Computed values

With PBEsol (partly with r2SCAN force constants) + T-matrix and Boltzmann transport, we obtain for scandium on a lattice site in cubic diamond (C) (defects of charge +1 at 1 × 10²⁰ cm⁻³, no scattering by free electrons or holes) (remark: the same calculation in r2SCAN missed its lab check on dopants that give free carriers; rough, as its electronic state depends on the k-points; rough, as it relaxed to another structure than r2SCAN's; that move may be an artifact of one k-point; rough, as its distortion may be an artifact of one k-point) a relative reduction in κ_ph (300 K) of 80 % and a 300 K thermal resistivity rise due to defects of 1.8 m K/kW.
Calculations on Ti_Sc at the Σ11 (113)[1-10] symmetric tilt boundary in L1_2-ordered Al3Sc (Sc-site substitution, d = 1.5 Å from the GB plane, GB area per solute 1.11 nm²) with r²SCAN (remark: not checked against measurements) yield a ΔE_seg from a substitutional site in bulk Al3Sc (negative = attractive) of -0.18 eV.
With r²SCAN, we obtain for As on O's site in monoclinic HfO2 [P21/c] (on the O site with 3 Hf neighbours at a mean 2.08 Å, net spin 0 μB at charge +3 and 1 μB at charge +2, in a metastable form at charge +3) (remark: it has rearranged away from the named sites; one charge is never the lowest (negative U); the host also self-traps holes; such values missed their lab check) a photoluminescence linewidth at 0 K for recombination of a valence-band hole with the defect in charge state +2 of 0.40 eV.
With DD-r2SCAN, we obtain for S on C's site in 4H-SiC [P63mc] (on the hexagonal site of C, net spin 1 μB at charge +1 and 0 μB at charge 0) (remark: from an extrapolated curve; such barriers missed their lab check, and real ones can be far lower) a classical electron capture barrier at charge +1 from the configuration coordinate diagram of 0.02 eV.
Calculations on a Ga atom (neighbours O at 1.90, 1.91 and 2.01 Å; nearest metal Ga at 2.71 Å; 3.34 Å from the defect) with the most spin in its sphere at an O vacancy (charge +1; the missing O was bonded to 2 Ga and 1 Zn; nearest metals Ga at 1.1 Å, Zn at 2.1 Å, Ga at 2.8 Å, Ga at 3.0 Å and Ga at 3.2 Å) in glassy InGaZnO4 with r²SCAN (remark: a learned potential made the glass; this form is never the stable one in HSE06) yield a s-orbital spin population in the atom's PAW sphere of 0.227 electrons, a p-orbital spin population in the atom's PAW sphere of 0.132 electrons and a spin-up minus spin-down d occupation in the atom's PAW sphere of -0.006 electrons.
Calculations on an O atom (bonded to 1 In and 3 Zn at 1.97 to 2.08 Å) in a-In-Zn-O (cation ratio In:Zn = 1:3) (defect-free quenched configuration #4) with HSE06 on r2SCAN geometries (remark: such values missed their lab check; a learned potential made the glass) yield a C_Q(¹⁷O) of -2.23 MHz.
With r²SCAN, we obtain for Sn at the symmetric Σ7 [-111] tilt grain boundary on the (321) plane in bcc Mo (one solute per 0.93 nm² of boundary area) (remark: not checked against measurements) a free-surface segregation energy, ΔE_seg^FS, relative to substitutional solute in bulk Mo, with the solute where cleavage leaves it (negative = segregation favored) of -2.12 eV.
Calculations on the gas-phase ligand-exchange reaction GeCl4 + SiH2I2 → GeCl3I + SiH2ClI with transition-state theory with Eckart tunneling on r2SCAN-D4//ωB97X-D3(BJ) (remark: not checked against measurements) yield a log10(k_∞/cm³ molecule⁻¹ s⁻¹) at 100 °C of -34.5, a log10(k_∞/cm³ molecule⁻¹ s⁻¹) at 200 °C of -30.4, a log10(k_∞/cm³ molecule⁻¹ s⁻¹) at 300 °C of -27.6 and a log10(k_∞/cm³ molecule⁻¹ s⁻¹) at 400 °C of -25.7.
With RPBE//rev-vdW-DF2, we obtain for CH3C(CH)CHC(CH3)CH2O adsorbed on Ru(10-11) (remark: the same calculation in rev-vdW-DF2 missed its lab check) a formation energy referenced to gas-phase CH4, H2O and H2 of 7.55 eV.
Calculations on Br⁺ fragment ion production via e⁻ + RhBr3 → RhBr2 + Br⁺ + 2e⁻ in the gas phase with CCSD(T)//ωB97X-D3(BJ) (remark: not checked against measurements; a ground state's spin is unsure) yield a thermochemical threshold at 0 K of 13.52 eV.
With RPBE//rev-vdW-DF2, we obtain for the surface reaction CH3CCHC_ads → CH2CCHC_ads + H_ads on CoSi2(110), Co/Si termination a forward barrier E_a,fwd, referenced to the adsorbed reactant of 0.64 eV.
Calculations on dissociative attachment of a free electron to an isolated CrCl molecule to form Cr⁻ and Cl with ωB97M-V//ωB97X-D3(BJ) (remark: not checked against measurements) yield a thermochemical threshold at 0 K of 3.36 eV.